Calculated properties

According to HSE06 on r2SCAN geometries, an In atom (bonded to 5 O; to 6 O without the defect; 3.83 Å from the defect) at an O vacancy with one H 2.3 Å away (charge -1; as H on metal; the missing O was bonded to 1 In and 3 Zn; the metals nearest to the vacant site are In at 1.5 Å, Zn at 1.7 Å, Zn at 1.9 Å, Zn at 2.4 Å and Zn at 3.4 Å) in amorphous InZnO_x (In/Zn = 1/1) (remark: such values missed their lab check, which had only other elements; a learned potential made the glass; it may ionize in a larger cell; metals trap two of the electrons, and in HSE06 such forms are almost never as stable as charge +1) has a QCC C_Q for In-115 of 175 MHz.

At the r2SCAN level, the (Sn$_{Ga}$–O$_{N}$) defect complex in GaN (gallium nitride) (charge state 0, Cs symmetry) shows a mean O–Ga distance (defect O to 3 Ga neighbours) of 1.903 Å and a total spin magnetic moment of 0 μ_B.

According to rev-vdW-DF2, the band of the wag of CH2 bonded to N and Ru (mixed with the rock of CH3 bonded to N; one mode per cell) at the reacting site after the step NMe2* → MeN=CH2* + H* (earlier: NMe2 is adsorbed alone) on bare (0001)-oriented Ru (computational cell 1.0 nm² in area) (remark: not checked against measurements; the product may have lower forms) has an integrated IR absorption intensity per cell, polarised along the surface normal of 0.2 km/mol.

According to r2SCAN on HSE06 geometries, the (O$_{i}$–Hf$_{In}$) defect complex in c-indium oxide (charge 0, spin 1/2, on the In site with 6 O at a mean 2.19 Å, about C1 symmetry, nucleus: O with 1 Hf at 2.07 Å, 1 O at 2.09 Å and 2 In at 2.09 to 2.19 Å, 2.09 Å from the atom with the most spin) (remark: this charge is never the stable one; in a test radical the isotropic part was over 25% off the all-electron value) has a ¹⁷O hyperfine coupling (A$_{xx}$ + A$_{yy}$ + A$_{zz}$)/3 of -91.6 MHz and an anisotropic ¹⁷O hyperfine coupling constant b (A∥ = a + 2b) of -64.3 MHz.

According to r2SCAN on r2SCAN+rVV10 geometries, a C atom (bonded to 3 C and Ru; one of 2 alike) of intact adsorbed Ru(EtCp)2 on pristine Cu$_{2}$O (111) facet (surface coverage 0.81 nm⁻²) (remark: another termination may be more stable; the surface is metastable, as it has a lower form; less sure, as electrons probably drifted into a level that the hole pulls down) has a Bader charge of C with the core hole (hole charge included) of -1.18 e and an extra electrons in the adsorbate's Bader volumes with the core hole relative to the ground state (overestimate of charge transfer) of 0.19.

At the HISS + transition-state theory with a kT/h prefactor level, a Si dangling bond (backed by two Si and one Ge, a centre of the Pb family) near the interface of SiO$_{2}$ on pseudomorphic Si$_{0.5}$Ge$_{0.5}$(001) with the in-plane lattice constant of Si (0.9 Å into the Si0.5Ge0.5 from interface 1, total charge 0, reaction: Si• + HF → Si-F + H) (remark: one path at one site in one model; the released atom ends up bonded, not free; an end point may not be fully relaxed; more than one step, with one saddle converged; not checked against measurements) shows a log10 of the zero-point-energy-corrected forward reaction frequency in Hz (s⁻¹) at 125 °C of -4.1 and a log10 of the zero-point-energy-corrected forward reaction frequency in Hz (s⁻¹) at 400 °C of 3.1.

At the DD-r2SCAN level, Cr on Al's site in zinc-blende AlAs [F-43m] (in its lowest form at each charge) (remark: not checked against measurements) shows a charge-state transition level (0/1-) referenced to the VBM of 1.19 eV, a pressure coefficient of the energy separation from the VBM up to the (0/-1) level of 21 meV/GPa and a d(E$_{C}$ − E$_{T}$)/dp, 0/-1 level of -39 meV/GPa.

At the r2SCAN+rVV10//rev-vdW-DF2 level, Si$_{2}$Cl$_{6}$ on Si-terminated Mo$_{3}$Si(110) with 7.4 Cl atoms per nm² preadsorbed (slab area 1.35 × 10⁻¹⁴ cm² per cell) (remark: the same calculation in rev-vdW-DF2 missed its lab check on clean surfaces; it binds differently on the clean surface) shows an E$_{ads}$ − E$_{ads}$(clean surface), positive if weaker of 0.21 eV.